Computed values

Ir$_3$La$_2$Ge$_5$ (Ibam) (geometry optimized at the r²SCAN level, axis convention c < a < b) was studied in LAK, where its G/A (ballistic) across (001) equals 0.231 ×10¹⁵ S/m², its G/A (ballistic) across (100) equals 0.197 ×10¹⁵ S/m², its G/A (ballistic) across (010) equals 0.213 ×10¹⁵ S/m², its G/A (ballistic) across (110) equals 0.217 ×10¹⁵ S/m², its G/A (ballistic) across (101) equals 0.224 ×10¹⁵ S/m² and its G/A (ballistic) across (011) equals 0.235 ×10¹⁵ S/m².
Within r2SCAN+rVV10, wurtzite Al0.75Sc0.25N with Gd on 12.5% of the cation sites (stress-free, one quasi-random Al30Sc12Gd6N48 cell, single domain) is found to have an electronic (clamped-ion) part of the piezoelectric coefficient e33 of -0.53 C/m², an internal-strain contribution to the piezoelectric constant e33 of 2.99 C/m² and a clamped-ion component C33 of the elastic tensor of 353 GPa.
Within r2SCAN+rVV10, an O vacancy near an interface of the HfO$_2$/SiO$_2$/Si(001) stack (0.3 Å into the Si from interface 1, the upper (001) face of Si against SiO2, total charge 0, reaction: Si-Si + H2O → Si-OH + H-Si) (remark: one path at one site in one model; not checked against measurements) is found to have a forward activation energy of 3.23 eV, a reverse barrier of 1.61 eV and a reaction energy ΔE$_r$ (E$_{FS}$ − E$_{IS}$) of 1.62 eV.
the gas-phase ion-pair formation e⁻ + MeSH → CH2SH⁺ + H⁻ + e⁻ (parent molecule: methanethiol) was studied in r2SCAN-D4//ωB97X-D3(BJ) (remark: not checked against measurements), where its 0 K thermochemical threshold energy equals 10.85 eV.
An O atom (neighbours Ga at 1.80 Å (which has 4 O), Zn at 1.92 Å (4 O), In at 2.16 Å (5 O); 3.18 Å from the defect) at an O vacancy holding one H (charge +1; as H on metal; the missing O was bonded to 2 In, 1 Ga and 1 Zn; nearest metals Ga at 1.8 Å, Zn at 2.0 Å, In at 2.5 Å, In at 3.1 Å and In at 3.7 Å) in amorphous InGaZnO4 of low density (5.24 g/cm³) was studied in LAK ΔSCF on r2SCAN geometries (remark: not checked against measurements; a learned potential made the glass; without the cell's charged background, about 0.2 eV higher per unit of positive charge), where its O 1s core-level binding energy shift relative to the O average in the defect-free film equals -0.92 eV.
the dissociation of BCl$_2$I⁻ into BCl$_2$⁻ and I in the gas phase was studied in ωB97M-V//ωB97X-D3(BJ) (remark: not checked against measurements), where its dissociation energy D_0 equals 2.71 eV.
The reaction P=O + H2O → P(OH)-OH of one molecule with one P=O bond in BPSG oxide with atomic ratios B/Si = 3/14 and P/Si = 2/14 (simulation cell Si$_{28}$B$_6$P$_4$O$_{75}$) (at one 1.45 Å bond picked as typical, with the attacked P bonded to O at 1.45, O at 1.57, O at 1.57 and O at 1.58 Å, and the double bond's O to P at 1.45 Å, the 1st of 2 such) was studied in PBE0-D3(BJ) on r2SCAN+rVV10 geometries (remark: the glass is a bond-switching model), where its calculated Γ-point band gap of the cell before the molecule is introduced equals 7.73 eV, its calculated E$_g$ (supercell, Γ, pre-reaction complex) equals 7.88 eV, its calculated electronic gap of the cell at k = 0 in the transition state (TS) equals 7.18 eV and its calculated supercell band gap at Γ in the product state equals 7.81 eV.
the reaction CCCCC* → CCC* + C2* on Ru/Si-terminated CsCl-type RuSi(110) was studied in harmonic transition-state theory on r2SCAN+rVV10//rev-vdW-DF2 (remark: the same calculation in rev-vdW-DF2 missed its lab check on barriers; the surface itself rearranges), where its base-10 logarithm of the forward reaction rate constant in s⁻¹ at 200 °C equals -4.3, its base-10 logarithm of the forward reaction rate constant in s⁻¹ at 300 °C equals -1.4, its base-10 logarithm of the forward reaction rate constant in s⁻¹ at 400 °C equals 0.6 and its common logarithm of the rate constant of the back reaction in s⁻¹ per site, at 300 °C and unit coverages equals 1.5.
the gas-phase dissociation MgH(iPr) → MgH + iPr was studied in CCSD(T)//ωB97X-D3(BJ) (remark: not checked against measurements), where its bond dissociation energy at 0 K equals 2.23 eV.
B on C's site in 4H-SiC (P63mc) (in its lowest form at each charge) was studied in HSE06 (remark: not checked against measurements), where its change in defect formation energy at -1.5% volumetric strain under hydrostatic deformation, charge state -1, Fermi level at the VBM equals 114 meV, its change in defect formation energy at +1.5% volumetric strain under hydrostatic deformation, charge state -1, Fermi level at the VBM equals -113 meV, its E$_{form}$(ε$_{biax}$ = -2%) − E$_{form}$(ε$_{biax}$ = 0), (001) plane, q = -1, E$_F$ = E$_V$ equals 195 meV, its E$_{form}$(ε$_{biax}$ = +2%) − E$_{form}$(ε$_{biax}$ = 0), (001) plane, q = -1, E$_F$ = E$_V$ equals -366 meV, its change in defect formation energy at -1% strain under uniaxial stress along [100] for charge state -1, most favorable orientation, Fermi level at the VBM equals -14 meV and its change in defect formation energy at +1% strain under uniaxial stress along [100] for charge state -1, most favorable orientation, Fermi level at the VBM equals -91 meV.
the gas-phase reaction Al(CH3O)I2 → Al(CH3O)I + I was studied in a collision-limit estimate on CCSD(T)//PBE0-D3(BJ) with Lindemann falloff (remark: not checked against measurements), where its log10 of the upper limit to the rate constant in s⁻¹ at 300 °C in 100 Pa of N$_2$ equals -13.8.
Within ωB97M-V//PBE0-D3(BJ), the gas-phase reaction RuCpCl(CO)2 → RuCp(CO)2 + Cl (remark: not checked against measurements) is found to have a BDE at 298 K of 328.2 kJ/mol, a G(products) − G(reactants) at 298 K and 1 bar of 287 kJ/mol, a G(products) − G(reactants) at 500 K and 1 bar of 258 kJ/mol and a G(products) − G(reactants) at 700 K and 1 bar of 229 kJ/mol.
Within ωB97M-V//ωB97X-D3(BJ), gaseous GaMeI (name: iodo(methyl)gallium) (remark: not checked against measurements) is found to have an IP_vert of 7.72 eV, an IP_ad of 6.70 eV and an adiabatic EA of 2.13 eV.
polar orthorhombic (Pca21) HfO2 ((101) film at 0% biaxial strain, uniform polarization reversal with the polar and spacer layers swapping roles) was studied in LDA (remark: the same calculation in r2SCAN+rVV10 missed its lab check; real films switch at far lower fields), where its intrinsic coercive field from the maximum slope of the switching path, forward equals 19.7 MV/cm and its intrinsic E$_c$ from the steepest slope of the path (backward) equals 19.7 MV/cm.
Within DD-PBE0, O at an interstitial site in a-In$_2$O$_3$ (at a site where it relaxes in charge state 0 to a peroxide ion, with O–In bonds of 2.22, 2.28 and 2.34 Å on one O and 2.15 and 2.51 Å on the other) (remark: a learned potential made the glass; not checked against measurements, and a related check on crystals missed; a single hole may be bound too weakly; one site in one model) is found to have an effective correlation energy U of -0.50 eV.
Within a collision-limit estimate on CCSD(T)//PBE0-D3(BJ), the gas-phase reaction Sb(OtBu)3 → Sb(OtBu)2 + OtBu (remark: not checked against measurements) is found to have an upper limit of log10 k∞ (k∞ in s⁻¹) at 200 °C of -15.9, an upper limit of log10 k∞ (k∞ in s⁻¹) at 300 °C of -9.5 and an upper limit of log10 k∞ (k∞ in s⁻¹) at 400 °C of -5.0.
Within LAK, a stack of amorphous Al2O3 between Ru(0001) electrodes (interface 2) (remark: one small model of the interface; the same calculation in HSE06 failed its lab check) is found to have an electron Schottky barrier height at the metal/oxide interface of 1.63 eV.
H trapped at a vacancy of N in TaN (P-62m) (H next to 5 Ta and 2 N) was studied in r²SCAN, where its H vibrational energy ħω (lowest of three modes, frozen host lattice) equals 67 meV, its second-lowest of the three local vibrational mode energies of H (host atoms fixed) equals 132 meV and its highest vibrational mode energy ħω of H (host atoms fixed) equals 163 meV.
Within r2SCAN+rVV10//rev-vdW-DF2, CH$_2$OH on Mo(110) with 6.2 preadsorbed Br atoms per nm² (1.12 nm² of surface per periodic cell) (remark: the same calculation in rev-vdW-DF2 missed its lab check on clean surfaces) is found to have a ΔE$_f$ (vs. CH$_4$(g), H$_2$O(g), H$_2$(g)) of 1.04 eV and a change in adsorption energy relative to the clean surface (positive = weaker binding) of 0.57 eV.
Within r²SCAN, the Al–vacancy complex ($\mathrm{Al_{Si}}$–$\mathrm{Vac_{O}}$) in alpha-quartz silicon dioxide (lowest-energy configuration for each charge state) (remark: not checked against measurements) is found to have a relaxation volume (charge state -1, electron reservoir at the VBM) of 4.1 Å^3, a relaxation volume in charge state -1 with the Fermi level at the conduction band minimum of -10.8 Å^3, a strain derivative of the defect formation energy, dE_f/dε, for biaxial tension in the (001) plane, q = -1, E$_F$ at the VBM of -28 meV/%, a minimum ∂E$_{form}$/∂ε over orientations, uniaxial tension along [100] with lateral relaxation, charge state -1, Fermi level at E$_v$ of -25 meV/% and a strain coefficient of the formation energy (tension positive) for uniaxial loading along [100] with free lateral relaxation, most positive over orientations, charge -1, Fermi level at E$_V$ of -4 meV/%.
Within r2SCAN+rVV10, the reaction RuCpEt(CO)2 → Ru(C5H5)Et(CO)* + CO (RuCpEt(CO)2 = dicarbonyl(cyclopentadienyl)(ethyl)ruthenium) on amorphous TiO2 with 4.1 OH per nm² (1.46 nm² cell) (remark: one patch of a glass that a learned potential made) is found to have a length of the Ru-O bond created by the reaction, measured in the product of 2.18 Å.
Within scalar-relativistic MP2, an isolated neutral Li–Pb atom pair (lowest state found, referenced to the free atoms) (remark: not checked against measurements; lacks spin-orbit coupling, which matters here) is found to have an interaction energy at a separation of 0.7 Å of 157.7 eV, an interaction energy at a separation of 0.8 Å of 100.1 eV, an interaction energy at a separation of 0.9 Å of 64.31 eV, an interaction energy at a separation of 1 Å of 42.06 eV, an interaction energy at a separation of 1.1 Å of 28.07 eV and an interaction energy at a separation of 1.2 Å of 19.06 eV.
Within r2SCAN ΔSCF on r2SCAN+rVV10 geometries, a Si atom (in Cl2Si; bonded to 2 Cl, and to 2 Co of the surface) of reacted SiH2Cl2 (split into Cl2Si (on Co) and 2 × H (on Co)) on pristine Co(0001) (1.19 nm⁻² coverage) (remark: its lab check passed, but had no case like this; other products may be lower) is found to have a Si 2p3/2 binding energy (referenced to the Fermi level, calibrated to one measured line) of 100.41 eV.
Within ωB97M-V//ωB97X-D3(BJ), the gas-phase dissociation GeH2FCl⁺ → GeH2Cl⁺ + F (remark: not checked against measurements) is found to have a dissociation energy D_0 of 1.83 eV.
The (100) surface, terminated by aluminum atoms, of ruthenium aluminide (RuAl) (Pm$\bar{3}$m) (non-reconstructed) was studied in GGA-PBEsol (remark: not checked against measurements), where its vacuum work function equals 3.23 eV.
Within scalar-relativistic r2SCAN, an isolated pair of neutral F and Kr atoms (lowest electronic state found, spin-unrestricted) is found to have a difference between the numbers of majority- and minority-spin electrons at 0.15 Å of 3, a difference between the numbers of majority- and minority-spin electrons at 0.2 Å of 3, a difference between the numbers of majority- and minority-spin electrons at 0.25 Å of 1, a difference between the numbers of majority- and minority-spin electrons at 0.3 Å of 1, a difference between the numbers of majority- and minority-spin electrons at 0.35 Å of 1 and a difference between the numbers of majority- and minority-spin electrons at 0.4 Å of 1.
Within LAK on r2SCAN geometries, an O atom (bonded to 2 In and 1 Ga at 1.85 to 2.11 Å) in amorphous oxide with a metal composition of In:Ga:Zn = 1:2:1 (pristine, quenched model 1) (remark: such values missed their lab check; a learned potential made the glass) is found to have a ¹⁷O QCC (C_Q) of -4.03 MHz.
Bi$_3$Ba (Pm$\bar{3}$m) (relaxed using the r2SCAN functional) was studied in r2SCAN + Boltzmann transport with a constant relaxation time (remark: this method missed its lab check on Hall coefficients for a constant mean free path; without dispersion, so weakly bound layers or chains may lie too far apart; the lattice has imaginary phonons at 295 K in one or more functionals), where its low-field ordinary Hall constant at 295 K (positive if hole-like) equals 1.31 ×10⁻¹⁰ m³/C.
Within PBE0-D3(BJ), the gas-phase reaction TeEt2 + NH3 → TeEt(NH2) + C2H6 (remark: not checked against measurements; the barrier from the reactants' complex may be much higher) is found to have a single-step enthalpy of the transition state relative to separated reactants at 298 K of 269.5 kJ/mol and an entropy of activation at 298 K and 1 bar (elementary step, from separated reactants) of -140 J/(mol K).
Within scalar-relativistic Hartree-Fock, an isolated neutral Ge–Ge atom pair (lowest state found, referenced to the free atoms) (remark: not checked against measurements) is found to have an interaction energy at a separation of 2 Å of -0.104 eV.
Within r2SCAN+rVV10, β-Si$_3$N$_4$(0001) with 6.0 NH$_2$ and 6.0 NH per nm² and atomic O adsorbed (coverage 0.67 per nm², reacted: NOH2 (with NH2 from the surface, on Si)) (remark: not checked against measurements; other products may be lower) is found to have an adsorption energy with surface reaction, referenced to the gas-phase molecule (exothermic negative) of -3.13 eV.
An In atom (bonded to 7 O; to 6 O without the defect; 2.64 Å from the defect) at interstitial H (charge -1; as a hydroxyl; nearest metals Ga at 2.4 Å, In at 2.5 Å, In at 2.6 Å, Zn at 2.7 Å and In at 3.0 Å) in amorphous oxide with a metal composition of In:Ga:Zn = 2:1:1 was studied in HSE06 on r2SCAN geometries (remark: such values missed their lab check, which had only other elements; a learned potential made the glass; it may ionize in a larger cell; metals trap two of the electrons, and in HSE06 such forms are almost never as stable as charge +1), where its ¹¹⁵In nuclear quadrupole coupling constant (C_Q) equals 153 MHz.